Computed values

GGA-PBEsol gives wurtzite-structure BeO with 50% of its cation sites occupied by Zn (cell relaxed to zero stress, single Be$_{24}$Zn$_{24}$O$_{48}$ SQS, all units switched together via the layered hexagonal phase) (remark: not checked against measurements) a polarisation switching barrier of 241.7 meV per formula unit and an energy offset of the reversed-polarization state from the starting state, without dopant migration of 8.0 meV per formula unit.
r²SCAN+rVV10 gives wurtzite ZnO alloyed with Na and Y at 16.7% and 16.7% of the cation sites, respectively (cell relaxed to zero stress, single Zn$_{32}$Na$_{8}$Y$_{8}$O$_{48}$ SQS, all units switched together via the layered hexagonal phase) (remark: not checked against measurements) a polarisation switching barrier of 36.3 meV per formula unit, an energy offset of the reversed-polarization state from the starting state, without dopant migration of -7.1 meV per formula unit and a ferroelectric polarization P$_{s}$ along c, half of the total reversal 2P_s of 64.1 μC/cm2.
GGA-PBEsol gives polar orthorhombic (Pca21) ZrO2 with Al on 12.5% of the cation sites and compensating vacancies on 3.12% of the O sites, with the dopants filling adjacent cation planes in turn, normal to the polar phase's a axis (stress-free, Zr28Al4O62 cell, uniform polarization reversal with oxygen crossing the cation planes, through Pbcm) (remark: not checked against measurements; the polar phase is strongly distorted) a polarisation switching barrier of 184.2 meV per formula unit, an energy offset of the reversed-polarization state from the starting state, without dopant migration of 47.7 meV per formula unit and a ferroelectric polarization P$_{s}$ along c, half of the total reversal 2P_s of 82.9 μC/cm2.
r²SCAN+rVV10 predicts that polar Pca2₁ ZrO$_{2}$ with cation-site fractions of 6.25% La and 3.12% Mo (stress-free, one SQS (Zr$_{29}$La$_{2}$MoO$_{64}$), homogeneous switching, polar layers become spacers and spacers become polar) (remark: not checked against measurements) has a polarisation switching barrier of 27.6 meV per formula unit, an energy offset of the reversed-polarization state from the starting state, without dopant migration of 4.4 meV per formula unit and a ferroelectric polarization P$_{s}$ along c, half of the total reversal 2P_s of 51.2 μC/cm2.
r²SCAN+rVV10 predicts that wurtzite GaN alloyed with Mg and W at 6.25% and 2.08% of the cation sites, respectively (fully relaxed, one Ga$_{44}$Mg$_{3}$WN$_{48}$ SQS, lowest unconstrained polarization switching pathway found for 48 f.u.) (remark: not checked against measurements) has a polarisation switching barrier of 107.0 meV per formula unit.
LDA gives polar orthorhombic (Pca21) ZrO2 with Zn on 3.12% of the cation sites and compensating vacancies on 1.56% of the O sites ((111) film at 0% biaxial strain, one quasi-random Zr31ZnO63 cell, lowest unconstrained path found for polarization reversal in 32 formula units) (remark: not checked against measurements) a polarisation switching barrier of 19.6 meV per formula unit.
HSE06 on r²SCAN+rVV10 geometries gives In-doped wurtzite ZnO with In on 12.5% of cation sites and charge-compensating vacancies on 6.25% of cation sites (fully relaxed, one Zn$_{39}$In$_{6}$O$_{48}$ SQS, lowest unconstrained polarization switching pathway found for 48 f.u.) (remark: not checked against measurements) a polarisation switching barrier of 48.0 meV per formula unit.
HSE06 on r²SCAN+rVV10 geometries predicts that polar o-ZrO$_{2}$ with 6.25% of the cations replaced by In and 1.56% of the O sites left vacant as compensation (Zr$_{30}$In$_{2}$O$_{63}$ SQS (one configuration), (001) film strained biaxially by -2%, collective polarization reversal with role reversal of polar and spacer layers) (remark: not checked against measurements) has a polarisation switching barrier of 36.0 meV per formula unit.
r²SCAN+rVV10 gives polar o-Hf$_{0.5}$Zr$_{0.5}$O$_{2}$ with 3.12% of the cations replaced by Sr and 1.56% of the O sites left vacant as compensation (film orientation (111), biaxial strain 0%, one Zr$_{16}$Hf$_{15}$SrO$_{63}$ SQS, switching path: uniform, via Pbcm, oxygen through the cation planes) (remark: not checked against measurements) a polarisation switching barrier of 147.3 meV per formula unit, an energy offset of the reversed-polarization state from the starting state, without dopant migration of 0.7 meV per formula unit, a ferroelectric polarization P$_{s}$ along c, half of the total reversal 2P_s of 65.2 μC/cm2 and an OOP spontaneous polarization of 37.9 μC/cm2.
HSE06 on r²SCAN+rVV10 geometries predicts that wurtzite AlN alloyed with Ca and Ti at 8.33% and 8.33% of the cation sites, respectively ((0001) film, -2% biaxial strain, Al$_{40}$Ca$_{4}$Ti$_{4}$N$_{48}$ SQS cell, homogeneous polarization switching via the h-BN-like structure) (remark: not checked against measurements) has a polarisation switching barrier of 520.4 meV per formula unit.
LDA predicts that polar Pca2₁ ZrO$_{2}$ with cation-site fractions of 9.38% Sc and 9.38% V (zero stress, single Zr$_{26}$Sc$_{3}$V$_{3}$O$_{64}$ SQS, homogeneous polarization switching via Pbcm, O ions crossing the cation planes) (remark: not checked against measurements) has a polarisation switching barrier of 91.2 meV per formula unit, an energy offset of the reversed-polarization state from the starting state, without dopant migration of 3.3 meV per formula unit and a ferroelectric polarization P$_{s}$ along c, half of the total reversal 2P_s of 76.2 μC/cm2.
LDA predicts that polar Pca2₁ Hf$_{0.5}$Zr$_{0.5}$O$_{2}$ with cation-site fractions of 3.12% Ge and 3.12% Ce (zero stress, single Hf$_{15}$Zr$_{15}$GeCeO$_{64}$ SQS, homogeneous polarization switching via Pbcm, O ions crossing the cation planes) (remark: not checked against measurements) has a polarisation switching barrier of 145.3 meV per formula unit, an energy offset of the reversed-polarization state from the starting state, without dopant migration of 2.4 meV per formula unit and a ferroelectric polarization P$_{s}$ along c, half of the total reversal 2P_s of 71.3 μC/cm2.
LDA predicts that polar orthorhombic (Pca21) Hf0.5Zr0.5O2 with Eu on 6.25% of the cation sites and compensating vacancies on 1.56% of the O sites (stress-free, one quasi-random Hf15Zr15Eu2O63 cell, lowest unconstrained path found for polarization reversal in 32 formula units) (remark: not checked against measurements) has a polarisation switching barrier of 35.8 meV per formula unit.
r²SCAN+rVV10 predicts that wurtzite GaN with Be on 12.5% of the cation sites and Ti on 12.5% of the cation sites (stress-free, one quasi-random Ga36Be6Ti6N48 cell, uniform polarization reversal through the layered hexagonal structure) (remark: not checked against measurements) has a polarisation switching barrier of 338.3 meV per formula unit, an energy offset of the reversed-polarization state from the starting state, without dopant migration of 1.1 meV per formula unit and a ferroelectric polarization P$_{s}$ along c, half of the total reversal 2P_s of 134.0 μC/cm2.
r²SCAN+rVV10 gives polar orthorhombic (Pca21) Hf0.75Zr0.25O2 with Ca on 3.12% of the cation sites and compensating vacancies on 1.56% of the O sites (stress-free, one quasi-random Hf23Zr8CaO63 cell, uniform polarization reversal with oxygen crossing the cation planes, through Pbcm) (remark: not checked against measurements) a polarisation switching barrier of 155.9 meV per formula unit, an energy offset of the reversed-polarization state from the starting state, without dopant migration of -1.8 meV per formula unit and a ferroelectric polarization P$_{s}$ along c, half of the total reversal 2P_s of 66.3 μC/cm2.
GGA-PBEsol gives wurtzite AlN alloyed with Ca and Sn at 16.7% and 16.7% of the cation sites, respectively (cell relaxed to zero stress, single Al$_{32}$Ca$_{8}$Sn$_{8}$N$_{48}$ SQS, all units switched together via the layered hexagonal phase) (remark: not checked against measurements) a polarisation switching barrier of 210.8 meV per formula unit, an energy offset of the reversed-polarization state from the starting state, without dopant migration of -12.3 meV per formula unit and a ferroelectric polarization P$_{s}$ along c, half of the total reversal 2P_s of 119.5 μC/cm2.